Relaxed structures from a DFT study of CH2 adsorbed on Si-terminated MnP-type RhSi(011) (axes b < a < c) precovered with 12.6 Si per nm²

They can include metastable forms and reference structures, such as a clean host or a free molecule. Learned potentials proposed many of the starting structures, and made any amorphous part.

A slab (CH2Rh48Si68), relaxed in rev-vdW-DF2 with the first 48 atoms held:
119
Lattice="13.2151 0 0 -5.5688 11.9845 0 0 0 25" pbc="T T F"
Si 12.645 1.027 6
Si 5.431 1.414 6
Si 7.949 4.023 6
Si 0.735 4.41 6
Si 3.253 7.019 6
Si 9.255 7.406 6
Si -1.443 10.016 6
Si 4.559 10.403 6
Rh 10.353 0.718 6.726
Rh 1.421 2.201 6.726
Rh 5.657 3.714 6.726
Rh 9.94 5.197 6.726
Rh 0.961 6.71 6.726
Rh 5.244 8.194 6.726
Rh -3.735 9.707 6.726
Rh 0.548 11.19 6.726
Rh 3.475 0.243 6.992
Rh 7.711 1.756 6.992
Rh -1.221 3.239 6.992
Rh 3.015 4.752 6.992
Rh 7.298 6.235 6.992
Rh -1.681 7.748 6.992
Rh 2.602 9.231 6.992
Rh 6.838 10.744 6.992
Si 3.701 2.543 7.718
Si 9.702 2.93 7.718
Si -0.995 5.539 7.718
Si 5.006 5.926 7.718
Si 7.524 8.535 7.718
Si 0.31 8.922 7.718
Si 2.828 11.531 7.718
Si -4.386 11.918 7.718
Si 0.161 2.173 8.795
Si 6.162 2.559 8.795
Si 8.68 5.169 8.795
Si 1.466 5.556 8.795
Si 3.984 8.165 8.795
Si -3.23 8.552 8.795
Si -0.712 11.161 8.795
Si 5.289 11.548 8.795
Rh 6.848 0.35 9.521
Rh 11.084 1.863 9.521
Rh 2.152 3.346 9.521
Rh 6.388 4.859 9.521
Rh -2.544 6.343 9.521
Rh 1.692 7.856 9.521
Rh 5.975 9.339 9.521
Rh -3.004 10.852 9.521
Rh 4.22 1.4 9.777
Rh 8.447 2.922 9.843
Rh -0.475 4.405 9.8
Rh 3.762 5.918 9.804
Rh 8.057 7.398 9.789
Rh -0.946 8.915 9.792
Rh 3.341 10.389 9.771
Rh 7.592 11.933 9.764
Si 1.952 1.081 10.509
Si 4.435 3.698 10.516
Si 10.448 4.09 10.485
Si -0.288 6.72 10.507
Si 5.808 7.05 10.496
Si 8.248 9.715 10.457
Si 1.068 10.07 10.489
Si 9.085 0.699 10.558
Si 4.746 9.368 11.546
Si 5.641 0.409 11.599
Si 11.612 0.781 11.558
Si 0.94 3.385 11.589
Si 9.434 6.363 11.63
Si 2.238 6.769 11.564
Si -2.478 9.756 11.603
Si 6.93 3.789 11.683
Rh 6.769 10.605 12.233
Rh -1.376 3.047 12.343
Rh 3.328 0.131 12.399
Rh 2.891 4.571 12.405
Rh -1.785 7.539 12.396
Rh 2.486 9.079 12.364
Rh 7.617 1.547 12.501
Rh 7.163 6.107 12.455
Rh 4.49 7.038 12.535
Rh 8.739 8.555 12.514
Rh -0.224 10.068 12.49
Rh 0.676 1.126 12.599
Rh 4.94 2.576 12.579
Rh 9.207 4.055 12.565
Rh 0.253 5.567 12.58
Rh 4.111 11.532 12.643
Si 6.406 8.376 13.242
Si 5.196 4.811 13.321
Si -2.054 5.321 13.339
Si 0.554 7.907 13.289
Si -4.15 10.851 13.253
Si 1.728 11.256 13.279
Si 10.005 1.813 13.365
Si 2.577 2.407 13.422
Si -0.554 2.198 14.384
Si 1.882 5.529 14.368
Si 5.637 10.377 14.394
Si 3.123 7.647 14.477
Si -1.869 11.047 14.571
Si 4.404 1.262 14.679
Si 3.306 9.989 14.72
Si 6.736 1.244 14.774
Si 7.398 11.874 14.821
Si -0.208 4.475 14.943
Si 9.028 4.872 14.864
Si 7.597 6.756 14.889
Si -2.016 7.69 14.868
Si 5.202 6.405 15.028
Si 9.044 8.591 14.985
Si 8.671 2.567 15.11
Si -0.253 9.367 15.054
C 2.962 2.303 15.307
H 3.269 3.281 15.704
Si -2.128 5.549 15.914
Si -3.947 10.755 15.868
Si 1.493 11.004 15.865
H 2.268 1.792 15.99

A slab (CH2Rh48Si68), relaxed in rev-vdW-DF2 with the first 48 atoms held:
119
Lattice="13.2151 0 0 -5.5688 11.9845 0 0 0 25" pbc="T T F"
Si 12.645 1.027 6
Si 5.431 1.414 6
Si 7.949 4.023 6
Si 0.735 4.41 6
Si 3.253 7.019 6
Si 9.255 7.406 6
Si -1.443 10.016 6
Si 4.559 10.403 6
Rh 10.353 0.718 6.726
Rh 1.421 2.201 6.726
Rh 5.657 3.714 6.726
Rh 9.94 5.197 6.726
Rh 0.961 6.71 6.726
Rh 5.244 8.194 6.726
Rh -3.735 9.707 6.726
Rh 0.548 11.19 6.726
Rh 3.475 0.243 6.992
Rh 7.711 1.756 6.992
Rh -1.221 3.239 6.992
Rh 3.015 4.752 6.992
Rh 7.298 6.235 6.992
Rh -1.681 7.748 6.992
Rh 2.602 9.231 6.992
Rh 6.838 10.744 6.992
Si 3.701 2.543 7.718
Si 9.702 2.93 7.718
Si -0.995 5.539 7.718
Si 5.006 5.926 7.718
Si 7.524 8.535 7.718
Si 0.31 8.922 7.718
Si 2.828 11.531 7.718
Si -4.386 11.918 7.718
Si 0.161 2.173 8.795
Si 6.162 2.559 8.795
Si 8.68 5.169 8.795
Si 1.466 5.556 8.795
Si 3.984 8.165 8.795
Si -3.23 8.552 8.795
Si -0.712 11.161 8.795
Si 5.289 11.548 8.795
Rh 6.848 0.35 9.521
Rh 11.084 1.863 9.521
Rh 2.152 3.346 9.521
Rh 6.388 4.859 9.521
Rh -2.544 6.343 9.521
Rh 1.692 7.856 9.521
Rh 5.975 9.339 9.521
Rh -3.004 10.852 9.521
Rh 4.209 1.398 9.786
Rh 8.455 2.924 9.824
Rh -0.469 4.412 9.793
Rh 3.763 5.915 9.838
Rh 8.053 7.399 9.786
Rh -0.943 8.923 9.787
Rh 3.339 10.38 9.778
Rh 7.587 11.933 9.753
Si 1.929 1.076 10.536
Si 4.449 3.683 10.525
Si 10.458 4.077 10.499
Si -0.285 6.729 10.468
Si 5.8 7.057 10.492
Si 8.252 9.717 10.453
Si 1.079 10.07 10.484
Si 9.104 0.7 10.56
Si 5.635 0.413 11.579
Si 11.623 0.823 11.58
Si 0.949 3.381 11.594
Si 9.421 6.354 11.614
Si 2.256 6.777 11.599
Si 4.736 9.397 11.553
Si -2.485 9.761 11.589
Si 6.933 3.795 11.662
Rh 6.791 10.63 12.22
Rh 3.323 0.107 12.384
Rh 7.631 1.564 12.437
Rh -1.327 3.119 12.354
Rh 7.147 6.107 12.412
Rh -1.797 7.545 12.37
Rh 2.476 9.062 12.445
Rh 2.905 4.558 12.455
Rh 0.262 5.603 12.537
Rh 8.738 8.552 12.523
Rh -0.228 10.087 12.455
Rh 4.971 2.58 12.622
Rh 9.196 4.049 12.563
Rh 4.497 7.064 12.56
Rh 0.683 1.135 12.671
Rh 4.106 11.54 12.664
Si 0.479 7.945 13.193
Si 6.408 8.416 13.229
Si 5.203 4.837 13.343
Si -2.075 5.333 13.299
Si -4.127 10.844 13.251
Si 1.709 11.303 13.275
Si 2.65 2.335 13.378
Si 10.006 1.809 13.463
Si -0.91 2.025 14.444
Si 1.699 5.19 14.373
Si 5.627 10.381 14.379
Si 6.443 1.461 14.558
Si 3.321 7.807 14.566
Si -1.906 11.243 14.633
Si 7.712 6.819 14.784
Si -1.941 7.724 14.848
Si 3.293 10.144 14.794
Si 7.411 11.805 14.786
Si -0.388 4.239 14.873
Si 9.03 4.879 14.86
Si 8.47 2.607 15.035
Si 5.357 6.481 14.996
Si 9.131 8.635 14.977
Si -0.296 9.526 14.999
Si 4.113 1.536 15.087
C 2.182 6.604 15.53
Si 1.371 11.189 15.821
Si -2.113 5.561 15.871
H 1.269 7.068 15.939
Si -3.947 10.779 15.886
H 2.78 6.226 16.377

A slab (CH2Rh48Si68), relaxed in rev-vdW-DF2 with the first 48 atoms held:
119
Lattice="13.2151 0 0 -5.5688 11.9845 0 0 0 25" pbc="T T F"
Si 12.645 1.027 6
Si 5.431 1.414 6
Si 7.949 4.023 6
Si 0.735 4.41 6
Si 3.253 7.019 6
Si 9.255 7.406 6
Si -1.443 10.016 6
Si 4.559 10.403 6
Rh 10.353 0.718 6.726
Rh 1.421 2.201 6.726
Rh 5.657 3.714 6.726
Rh 9.94 5.197 6.726
Rh 0.961 6.71 6.726
Rh 5.244 8.194 6.726
Rh -3.735 9.707 6.726
Rh 0.548 11.19 6.726
Rh 3.475 0.243 6.992
Rh 7.711 1.756 6.992
Rh -1.221 3.239 6.992
Rh 3.015 4.752 6.992
Rh 7.298 6.235 6.992
Rh -1.681 7.748 6.992
Rh 2.602 9.231 6.992
Rh 6.838 10.744 6.992
Si 3.701 2.543 7.718
Si 9.702 2.93 7.718
Si -0.995 5.539 7.718
Si 5.006 5.926 7.718
Si 7.524 8.535 7.718
Si 0.31 8.922 7.718
Si 2.828 11.531 7.718
Si -4.386 11.918 7.718
Si 0.161 2.173 8.795
Si 6.162 2.559 8.795
Si 8.68 5.169 8.795
Si 1.466 5.556 8.795
Si 3.984 8.165 8.795
Si -3.23 8.552 8.795
Si -0.712 11.161 8.795
Si 5.289 11.548 8.795
Rh 6.848 0.35 9.521
Rh 11.084 1.863 9.521
Rh 2.152 3.346 9.521
Rh 6.388 4.859 9.521
Rh -2.544 6.343 9.521
Rh 1.692 7.856 9.521
Rh 5.975 9.339 9.521
Rh -3.004 10.852 9.521
Rh 4.219 1.405 9.781
Rh 8.449 2.927 9.819
Rh -0.473 4.404 9.803
Rh 3.761 5.918 9.817
Rh 8.048 7.392 9.786
Rh -0.94 8.914 9.796
Rh 3.34 10.39 9.777
Rh 7.59 11.934 9.754
Si 8.25 9.714 10.442
Si 9.098 0.709 10.537
Si 1.934 1.09 10.506
Si 4.447 3.694 10.527
Si 10.451 4.088 10.485
Si -0.279 6.716 10.511
Si 5.8 7.047 10.518
Si 1.066 10.065 10.502
Si 4.741 9.357 11.547
Si 5.631 0.403 11.581
Si 11.623 0.799 11.566
Si 0.943 3.388 11.601
Si 9.421 6.359 11.617
Si 2.236 6.77 11.581
Si -2.472 9.741 11.595
Si 6.937 3.816 11.67
Rh 6.768 10.601 12.194
Rh 3.321 0.097 12.329
Rh -1.799 7.519 12.347
Rh 7.627 1.562 12.435
Rh -1.369 3.055 12.366
Rh 2.907 4.547 12.43
Rh 2.485 9.085 12.383
Rh 7.156 6.125 12.483
Rh 8.738 8.558 12.49
Rh -0.21 10.073 12.532
Rh 0.685 1.122 12.639
Rh 4.978 2.582 12.607
Rh 9.204 4.069 12.553
Rh 0.268 5.574 12.597
Rh 4.48 7.059 12.567
Rh 4.115 11.54 12.616
Si 1.715 11.297 13.233
Si 2.669 2.329 13.348
Si 5.199 4.839 13.345
Si -2.059 5.323 13.337
Si 0.546 7.91 13.34
Si 6.418 8.389 13.252
Si -4.161 10.842 13.256
Si 9.978 1.824 13.371
Si -0.548 2.219 14.415
Si 1.901 5.491 14.408
Si 5.667 10.423 14.362
Si 3.071 7.689 14.507
Si -1.904 11.182 14.527
Si 6.508 1.479 14.602
Si 3.341 10.076 14.665
Si 8.982 4.894 14.849
Si -2.173 7.628 14.803
Si 7.408 11.912 14.856
Si 4.136 1.466 15.039
Si 8.535 2.621 15.02
Si -0.229 4.499 14.957
Si 7.493 6.733 14.953
Si 8.923 8.571 14.986
Si -0.536 9.274 15.013
Si 5.107 6.389 15.094
Si 1.692 11.375 15.72
Si -3.955 10.744 15.83
Si -2.181 5.541 15.92
C 0.486 10.067 16.42
H 1.094 9.312 16.945
H -0.211 10.517 17.145

A slab (CH2Rh48Si68), relaxed in rev-vdW-DF2 with the first 48 atoms held:
119
Lattice="13.2151 0 0 -5.5688 11.9845 0 0 0 25" pbc="T T F"
Si 12.645 1.027 6
Si 5.431 1.414 6
Si 7.949 4.023 6
Si 0.735 4.41 6
Si 3.253 7.019 6
Si 9.255 7.406 6
Si -1.443 10.016 6
Si 4.559 10.403 6
Rh 10.353 0.718 6.726
Rh 1.421 2.201 6.726
Rh 5.657 3.714 6.726
Rh 9.94 5.197 6.726
Rh 0.961 6.71 6.726
Rh 5.244 8.194 6.726
Rh -3.735 9.707 6.726
Rh 0.548 11.19 6.726
Rh 3.475 0.243 6.992
Rh 7.711 1.756 6.992
Rh -1.221 3.239 6.992
Rh 3.015 4.752 6.992
Rh 7.298 6.235 6.992
Rh -1.681 7.748 6.992
Rh 2.602 9.231 6.992
Rh 6.838 10.744 6.992
Si 3.701 2.543 7.718
Si 9.702 2.93 7.718
Si -0.995 5.539 7.718
Si 5.006 5.926 7.718
Si 7.524 8.535 7.718
Si 0.31 8.922 7.718
Si 2.828 11.531 7.718
Si -4.386 11.918 7.718
Si 0.161 2.173 8.795
Si 6.162 2.559 8.795
Si 8.68 5.169 8.795
Si 1.466 5.556 8.795
Si 3.984 8.165 8.795
Si -3.23 8.552 8.795
Si -0.712 11.161 8.795
Si 5.289 11.548 8.795
Rh 6.848 0.35 9.521
Rh 11.084 1.863 9.521
Rh 2.152 3.346 9.521
Rh 6.388 4.859 9.521
Rh -2.544 6.343 9.521
Rh 1.692 7.856 9.521
Rh 5.975 9.339 9.521
Rh -3.004 10.852 9.521
Rh 3.355 10.402 9.748
Rh 4.21 1.391 9.783
Rh 8.454 2.933 9.807
Rh -0.481 4.401 9.78
Rh 3.765 5.919 9.769
Rh 8.046 7.395 9.827
Rh -0.95 8.902 9.784
Rh 7.589 11.935 9.761
Si 9.105 0.711 10.541
Si 1.941 1.072 10.545
Si 4.473 3.688 10.487
Si 10.444 4.098 10.493
Si 8.246 9.723 10.457
Si 1.063 10.075 10.453
Si -0.281 6.693 10.56
Si 5.782 7.035 10.556
Si 5.607 0.388 11.586
Si 11.623 0.813 11.577
Si 0.905 3.384 11.57
Si 9.443 6.391 11.648
Si 2.244 6.77 11.571
Si 4.772 9.386 11.555
Si -2.458 9.772 11.614
Si 6.943 3.827 11.666
Rh 2.921 4.531 12.182
Rh 2.499 9.121 12.219
Rh 6.779 10.621 12.234
Rh -1.365 3.116 12.343
Rh 3.314 0.102 12.42
Rh 7.628 1.566 12.391
Rh -1.748 7.554 12.418
Rh 8.761 8.57 12.509
Rh -0.208 10.045 12.459
Rh 4.955 2.567 12.589
Rh 9.193 4.085 12.576
Rh 7.141 6.143 12.614
Rh 4.482 7.109 12.586
Rh 4.119 11.567 12.643
Rh 0.666 1.155 12.664
Rh 0.347 5.594 12.695
Si 1.718 11.289 13.222
Si 5.182 4.839 13.258
Si -2.051 5.36 13.326
Si 6.447 8.395 13.308
Si -4.159 10.853 13.279
Si 9.985 1.839 13.417
Si 2.62 2.42 13.422
Si 0.614 7.928 13.378
Si -0.77 2.154 14.429
Si 2.068 4.706 14.443
Si 2.831 7.943 14.35
Si 5.616 10.395 14.39
Si 6.452 1.441 14.519
Si -2.02 11.279 14.704
Si 8.85 4.948 14.842
Si -2.123 7.748 14.84
Si 3.279 10.198 14.778
Si 7.352 11.879 14.816
Si -0.312 4.407 14.905
Si 8.458 2.632 14.992
Si 4.178 6.017 14.981
Si 8.844 8.53 15.02
Si -0.441 9.55 14.994
Si 4.134 1.572 15.052
Si 7.27 6.716 15.093
Si 1.321 11.207 15.74
Si -2.23 5.583 15.849
Si -4.075 10.733 15.87
C 5.637 6.555 16.145
H 5.459 7.522 16.644
H 5.787 5.785 16.92
